Simulation summary

r²SCAN + T-matrix and Boltzmann transport predicts that Sb on Si's site in β-Si3N4 (P63/m) (charge -1, Sb relaxed off the site, like an interstitial beside a vacancy, no free-carrier scattering, averaged over directions) (remark: this method missed its lab check on dopants that give free carriers; the defect's scattering is probably a little low; rough, as it's largely extrapolated to long waves; this method makes the pure crystal's conductivity far too high) has a lattice thermal conductivity at 300 K (1e21 defects/cm³) of 21.2 W/(m K).
PBEsol (partly with r²SCAN force constants) + T-matrix and Boltzmann transport gives C substituting for O in c-In2O3 (net charge -1, 1 unpaired e⁻, 1E20 defects/cc, free-carrier scattering omitted) (remark: the same calculation in r2SCAN missed its lab check on dopants that give free carriers; leaves out scattering by the defect's spin or reorientation; the change in the bonds probably reaches beyond the atoms calculated) a lattice thermal conductivity at 300 K (with only the defect's mass change) of 12.8 W/(m K).
HSE06 (partly with r²SCAN force constants) + T-matrix and Boltzmann transport predicts that Co substituting for Mg in MgO (Fm-3m) (neutral charge state, spin moment 3 μ_B, defect density 1×10²⁰ cm⁻³) (remark: the same calculation in r2SCAN missed its lab check; leaves out scattering by the defect's spin or reorientation) has a lattice thermal conductivity at 300 K (with only the defect's mass change) of 47.5 W/(m K) and a lattice thermal conductivity at 300 K (with only the defect's force-constant change) of 53.1 W/(m K).
PBEsol (partly with r²SCAN force constants) + T-matrix and Boltzmann transport predicts that Zn substituting for C in 3C-SiC (F-43m) (+1 charge state with 3 unpaired e⁻, excluding scattering by free carriers) (remark: the same calculation in r2SCAN missed its lab check on dopants that give free carriers; the defect's scattering is probably a little low; leaves out scattering by the defect's spin or reorientation; may not be converged in the phonon mesh; rough, as it's largely extrapolated to long waves; from a small supercell, whose images affect the defect strongly) has a lattice thermal conductivity at 300 K (1e21 defects/cm³) of 69.6 W/(m K).
HSE06 (partly with r²SCAN force constants) + T-matrix and Boltzmann transport gives Ru at a substitutional site in diamond-cubic Ge (charge q = 0, n_def = 1×10²⁰ cm⁻³) (remark: the same calculation in r2SCAN missed its lab check; from a small supercell, whose images affect the defect strongly) a lattice thermal conductivity at 300 K (free paths limited by boundaries to 20 nm) of 7.43 W/(m K), a lattice thermal conductivity at 300 K (free paths limited by boundaries to 100 nm) of 15.2 W/(m K) and a lattice thermal conductivity at 300 K (free paths limited by boundaries to 1000 nm) of 28.0 W/(m K).
PBEsol (partly with r²SCAN force constants) + T-matrix and Boltzmann transport gives P on O's site in ZnInGaO4 (R3m) (ordered model, (3 Ga + 1 Zn)-coordinated O site, charge -1, no free-carrier scattering, averaged over directions) (remark: the same calculation in r2SCAN missed its lab check on dopants that give free carriers; the defect's scattering is probably a little low; the real, disordered material conducts heat much less well) a lattice thermal conductivity at 300 K (1e17 defects/cm³) of 23.2 W/(m K), a lattice thermal conductivity at 300 K (1e18 defects/cm³) of 23.0 W/(m K), a lattice thermal conductivity at 300 K (1e19 defects/cm³) of 21.4 W/(m K), a lattice thermal conductivity at 300 K (1e20 defects/cm³) of 15.9 W/(m K) and a lattice thermal conductivity at 300 K (1e21 defects/cm³) of 8.28 W/(m K).
PBEsol (partly with r²SCAN force constants) + T-matrix and Boltzmann transport gives P substituting for Al in 2H-AlN (+2 charge state, 1 × 10²⁰ defects per cm³, excluding scattering by free carriers, isotropic average) (remark: the same calculation in r2SCAN missed its lab check on dopants that give free carriers; the defect's scattering is probably a little low) a lattice thermal conductivity at 300 K (free paths limited by boundaries to 20 nm) of 30.6 W/(m K), a lattice thermal conductivity at 300 K (free paths limited by boundaries to 100 nm) of 74.1 W/(m K) and a lattice thermal conductivity at 300 K (free paths limited by boundaries to 1000 nm) of 150 W/(m K).
HSE06 (partly with r²SCAN force constants) + T-matrix and Boltzmann transport predicts that Zr substituting for Ga in alpha-GaN (q = +1, n_def = 1 × 10²⁰ cm⁻³, no scattering by free carriers) (remark: the same calculation in r2SCAN missed its lab check on dopants that give free carriers; the defect's scattering is probably a little low; from a small supercell, whose images affect the defect strongly) has a lattice thermal conductivity at 300 K (perpendicular to c) of 160 W/(m K) and a lattice thermal conductivity at 300 K (along c) of 142 W/(m K).
HSE06 (partly with r²SCAN force constants) + Boltzmann transport (3- and 4-phonon and isotope scattering) predicts that monoclinic HfO2 (lattice parameters a < b < c) (remark: not checked against measurements; the host's anharmonic force constants fit less well than usual) has a lattice thermal conductivity at 300 K (along a) of 13.4 W/(m K), a lattice thermal conductivity at 300 K (along b) of 14.3 W/(m K) and a lattice thermal conductivity at 300 K (perpendicular to a and b) of 11.4 W/(m K). As measured, it has a thermal conductivity of 1.14 W/(m K) (monoclinic).
PBEsol (partly with r²SCAN force constants) + T-matrix and Boltzmann transport predicts that P substituting for In in w-InN (charge state +2, free-carrier scattering neglected, directionally averaged) (remark: the same calculation in r2SCAN missed its lab check on dopants that give free carriers; the defect's scattering is probably a little low; the host's gap nearly or wholly closes in this functional) has a lattice thermal conductivity at 300 K (1e17 defects/cm³) of 112 W/(m K), a lattice thermal conductivity at 300 K (1e18 defects/cm³) of 109 W/(m K), a lattice thermal conductivity at 300 K (1e19 defects/cm³) of 92.6 W/(m K), a lattice thermal conductivity at 300 K (1e20 defects/cm³) of 53.9 W/(m K) and a lattice thermal conductivity at 300 K (1e21 defects/cm³) of 21.3 W/(m K).
PBEsol (partly with r²SCAN force constants) + T-matrix and Boltzmann transport predicts that Zn in an interstitial position in cubic diamond (C) (neutral charge state) (remark: the same calculation in r2SCAN missed its lab check; from a small supercell, whose images affect the defect strongly) has a lattice thermal conductivity at 300 K (1e17 defects/cm³) of 2280 W/(m K), a lattice thermal conductivity at 300 K (1e18 defects/cm³) of 2070 W/(m K), a lattice thermal conductivity at 300 K (1e19 defects/cm³) of 1300 W/(m K) and a lattice thermal conductivity at 300 K (1e20 defects/cm³) of 430 W/(m K).
HSE06 (partly with r²SCAN force constants) + T-matrix and Boltzmann transport gives Se substituting for O in wurtzite ZnO (P63mc) (uncharged defects at 1E20/cm3, mean over crystal directions) (remark: the same calculation in r2SCAN missed its lab check) a lattice thermal conductivity at 300 K (free paths limited by boundaries to 20 nm) of 9.22 W/(m K), a lattice thermal conductivity at 300 K (free paths limited by boundaries to 100 nm) of 16.3 W/(m K) and a lattice thermal conductivity at 300 K (free paths limited by boundaries to 1000 nm) of 24.9 W/(m K).